| Formula | Space group | Theory | Result | observed |
|---|---|---|---|---|
| GeIn₂N₄Zn | I-42m, tetragonal | r²SCAN | ρ 6.56 g/cc; decomposition energy (negative if stable) 45 meV atom⁻¹; cohesive energy 3.82 eV per atom | - |
| O₆SSb₂ | C2/c, monoclinic | r²SCAN | ρ 4.82 g/cc; decomposition energy (negative if stable) 53 meV atom⁻¹; cohesive energy 4.13 eV per atom | O6SSb2 (phase not stated): density = 4.89 g/cm³ (listed as specific gravity) |
| Nb₃Ni₂V | Fmm2, orthorhombic | r²SCAN | ρ 8.27 g/cc; decomposition energy (negative if stable) 61 meV atom⁻¹; cohesive energy 5.66 eV per atom; electronic DOS g(EF) 1.00 per eV per atom | - |
| Ca₂N₅Ti₃ | R-3m, rhombohedral | r²SCAN | ρ 4.42 g/cc; decomposition energy (negative if stable) 22 meV atom⁻¹; cohesive energy 5.89 eV per atom; electronic DOS g(EF) 0.20 per eV per atom | - |
| Ag₂SiTe₄Zn | I-4, tetragonal | r2SCAN+rVV10 | ρ 5.80 g/cc; decomposition energy (negative if stable) 1 meV atom⁻¹; cohesive energy 3.05 eV per atom | - |
| Li₃S₂Se₄Zr₃ | Fddd, orthorhombic | r²SCAN | ρ 4.90 g/cc; decomposition energy (negative if stable) 69 meV atom⁻¹; cohesive energy 4.72 eV per atom; electronic DOS g(EF) 0.35 per eV per atom | - |
| CdMg₂Sb₆Sr₃Zn₃ | Cm, monoclinic | r²SCAN | ρ 5.19 g/cc; decomposition energy (negative if stable) 5 meV atom⁻¹; cohesive energy 2.69 eV per atom | - |
| Cu₂MnO₈Ti₂ | C2/m, monoclinic | r2SCAN+U | ρ 4.87 g/cc; decomposition energy (negative if stable) 50 meV atom⁻¹ | - |
| CoMoP | Pnma, orthorhombic | r²SCAN | ρ 8.61 g/cc; decomposition energy (negative if stable) -84 meV atom⁻¹; cohesive energy 5.14 eV per atom; electronic DOS g(EF) 0.36 per eV per atom | - |
| Fe₂Ge₃ | P-4c2, tetragonal | r²SCAN | ρ 7.82 g/cc; decomposition energy (negative if stable) 144 meV atom⁻¹; cohesive energy 4.09 eV per atom | - |
| MnO₆PdPt₂ | P1, triclinic | r2SCAN+U | ρ 9.08 g/cc | - |
| Ta₃Ti | C2/m, monoclinic | r²SCAN | ρ 13.74 g/cc; cohesive energy 7.10 eV per atom; electronic DOS g(EF) 1.261 per eV per atom | - |
| K₄LiNa₃Si₈ | P2₁/c, monoclinic | r²SCAN | ρ 1.71 g/cc; decomposition energy (negative if stable) 31 meV atom⁻¹; cohesive energy 2.95 eV per atom | - |
| MgAs2P2 | P41212 | r2SCAN+rVV10 | ρ 3.68 g/cc; decomposition energy (negative if stable) 34 meV atom⁻¹; cohesive energy 3.32 eV per atom | - |
| C₆Cs₃K₃Pd₂Pt | C2, monoclinic | r²SCAN | ρ 4.14 g/cc; decomposition energy (negative if stable) 27 meV atom⁻¹; cohesive energy 4.35 eV per atom | - |
| tungstia | P6₃, hexagonal | r²SCAN | ρ 6.44 g/cc; decomposition energy (negative if stable) 11 meV atom⁻¹; cohesive energy 6.43 eV per atom | WO3 (P21/c): density = 7.16 g/cm³ (specific gravity), cohesive energy = 6.3217 eV per atom (standard enthalpy of atomisation at 298 K) |
| iron orthotantalate | I4₁md, tetragonal | r2SCAN+U | ρ 7.47 g/cc; decomposition energy (negative if stable) 19 meV atom⁻¹ | - |
| Ag₃Au₂K | P6/mmm, hexagonal | r²SCAN | ρ 9.66 g/cc; decomposition energy (negative if stable) 33 meV atom⁻¹; cohesive energy 2.85 eV per atom; electronic DOS g(EF) 0.23 per eV per atom | - |
| calcium bichromate | P2₁, monoclinic | r²SCAN | ρ 2.24 g/cc; decomposition energy (negative if stable) 36 meV atom⁻¹; cohesive energy 5.05 eV per atom | - |
| Sb₂SiZn | I-42d, tetragonal | r²SCAN | ρ 5.09 g/cc; decomposition energy (negative if stable) 45 meV atom⁻¹; cohesive energy 2.84 eV per atom | - |
| CrB4O6N | P63mc | r2SCAN+U | ρ 3.61 g/cc; decomposition energy (negative if stable) 9 meV atom⁻¹ | - |
| As₂CoFe | Pmn2₁, orthorhombic | r²SCAN | ρ 8.20 g/cc; decomposition energy (negative if stable) 108 meV atom⁻¹; cohesive energy 3.91 eV per atom; electronic DOS g(EF) 0.31 per eV per atom | - |
| Pt₃V | P6₃/mmc, hexagonal | r²SCAN | ρ 17.90 g/cc; cohesive energy 5.93 eV per atom; electronic DOS g(EF) 1.142 per eV per atom | - |
| GaInSe₃ | C2/m, monoclinic | r2SCAN+rVV10 | ρ 5.60 g/cc; decomposition energy (negative if stable) 52 meV atom⁻¹; cohesive energy 3.40 eV per atom | - |